BeCd3S4 (P-43m) | r2SCAN+D4 | average ε_∞ 5.428 | orientationally averaged refractive index in the long-wavelength limit 2.330 | birefringence n_∥ − n_⊥ relative to the optic axis 0.000
VCr2 (Fd-3m), in the unit cell of NbCr2 | SevenNet-l3i5 (machine-learned potential) (remark: without LO-TO splitting) | highest-frequency Γ mode without LO–TO splitting 314 cm^-1
Sc8Zr2MgZn (I4/mmm) | vdW-DF-cx | density of states within about 0.4 eV of the Fermi energy 1.408 states/eV per atom
Zn2SnSiAs4 (I-42m) | MACE-MPA-0 (machine-learned potential) | lowest optical-branch frequency at the BZ center (negative for an imaginary mode) 72.57 cm^-1
Li5PS (P4/mmm), uniaxial strain ε = -0.8% along [001] | r2SCAN | unit-cell parameter a 4.072 Å | cell parameter along the c axis 5.939 Å | volumetric mass density 1.648 g/cm^3 | mean nearest-neighbour (NN) spacing 2.492 Å | smallest first-neighbour distance of phosphorus 2.591 Å | distance from phosphorus to the furthest atom in its first coordination sphere 2.880 Å
Sn2Ge3C (Imm2) | LDA | atomic volume 21 A^3/atom
Sc6Ni2RuIr3 (C2/m) | MACE-MPA-0 (machine-learned potential) | v_t (polycrystal) 2.614 km s⁻¹ | θ_D from the mean sound velocity 342.4 K
KRbLaYTe4 (P2/m) | mBJ | calculated VBM–CBM gap 2.1 eV
Cs4Zn2SnSi (Amm2) | HSE06 (remark: without LO-TO splitting) | highest-frequency Γ mode without LO–TO splitting 323 cm^-1
ScZr3N (Pm-3m) | r2SCAN | ν_VRH 0.284 | longitudinal wave velocity of the polycrystalline aggregate 6.081 km s⁻¹ | v_t (polycrystal) 3.341 km s⁻¹ | θ_D from the mean sound velocity 415.0 K
TaRuNi4 (F-43m) | HISS (remark: doubtful) | atomic volume 12 A^3/atom
SrPd2In5 (Immm) | PBEsol | atomic volume 23 A^3/atom
Ti2WIn (P4/mmm), uniaxial strain ε = +1% along [110] | PBEsol | density of states within about 0.2 eV of the Fermi energy 0.656 states/eV per atom | mean Fermi velocity ⟨v_F⟩ 3.371 10⁵ m/s | energy relative to the unstrained structure 1.001 meV per atom | uniaxial stress (+ tensile, − compressive) 2.007 GPa
TaRe2MoP4 (P3m1) | SCAN | density of states within about 0.2 eV of the Fermi energy 0.506 states/eV per atom
CdZn2O3 (P3m1) | r2SCAN | unit-cell parameter a 3.324 Å | cell parameter along the c axis 16.52 Å | volumetric mass density 6.120 g/cm^3 | mean nearest-neighbour (NN) spacing 1.993 Å
HfScZn2 (Fm-3m), on the lattice of HfTiZn2 | HSE06 | lowest optical-branch frequency at the BZ center (negative for an imaginary mode) 167.9 cm^-1